In (I4/mmm) | DFT (LDA) | density of states within about 0.2 eV of the Fermi level: 0.462 states/eV per atom | elastic constant C11: 47.24 GPa | elastic constant C12: 49.51 GPa | elastic constant C13: 48.82 GPa | elastic constant C33: 47.25 GPa | elastic constant C44: 10.77 GPa [lab value: C11 45.35 GPa (tetragonal, single crystal, 300 K, adiabatic), C12 39.5 GPa (single crystal, 293 K), C13 41.5 GPa (tetragonal, single crystal), C33 44.4 GPa (single crystal, 293 K), C44 6.6 GPa (tetragonal)]
TaMoC2 (P-3m1) | PBE+SOC | density of states within about 0.2 eV of the Fermi level: 0.576 states/eV per atom | mean Fermi velocity: 3.828 10⁵ m/s
Ga1 Lu1 Sn1 (Imma), at 4.5 GPa | DFT-PBE | density of states within about 0.2 eV of the Fermi level: 0.437 states/eV per atom
WP (P-6m2) | PBEsol+SOC | density of states within about 0.2 eV of the Fermi level: 0.379 states/eV per atom | mean Fermi velocity: 6.787 10⁵ m/s
NbReS2Te2 (P-6m2) | DFT (LDA) | density of states within about 0.2 eV of the Fermi level: 1.010 states/eV per atom
MoReS2Se2, sheet, +4.5% uniaxial strain in its plane, at right angles to a shortest lattice vector, other dimensions held | rSCAN | density of states within about 0.2 eV of the Fermi level: 0.514 states/eV per atom
NbW (Cmmm) | DFT-PBEsol | density of states within about 0.2 eV of the Fermi level: 0.656 states/eV per atom | mean Fermi velocity: 7.187 10⁵ m/s
Co3 Ge4 Ni1 (R3), +1.6% biaxial strain in the (0001) plane | BLYP (remark: doubtful: the k-mesh, or the interpolation on it, may be too coarse) | density of states within about 0.2 eV of the Fermi level: 0.472 states/eV per atom